When a C atom (in C12H34N4Zr; bonded to 2 H, N and C; one of 4 alike) of reacted Zr(NEtMe)4 (turned into C12H34N4Zr (with H2 from the slab, on O)) on SiO2(101) (α-cristobalite, single SiOH: 4.9 nm⁻²) (adsorbed at a surface density of 0.61 × 10¹⁴ per cm²) is calculated with HSE06 ΔSCF on r2SCAN+rVV10 geometries (remark: its lab check passed, but had no case like this; other products may be lower), the core-level C 1s binding energy (from the vacuum level of the adsorbate-free surface, calibrated to one measured line) is 291.79 eV.